Calculations on an In atom (bonded to 5 O; to 6 O without the defect; 2.69 Å from the defect) at an O vacancy holding one H (charge +1; as H on metal; the missing O was bonded to 3 In and 1 Zn; nearest metals Zn at 2.0 Å, In at 2.0 Å, In at 2.7 Å, In at 3.1 Å and Ga at 3.3 Å) in amorphous InGaZnO4 generated with a cooling rate of 3 K/ps with HSE06 on r2SCAN geometries (remark: such values missed their lab check, which had only other elements; a learned potential made the glass) yield a quadrupole coupling C_Q of ¹¹⁵In of -136 MHz.